Simulation summary

[r²SCAN] orthorhombic Fe4Cr in Fmmm, #69, (115) surface: γ_surf = 2.61 J m⁻²
[r²SCAN] rhombohedral Ti2ZnMgO6 in R3, #146, (10-14) surface: γ_surf = 1.06 J m⁻²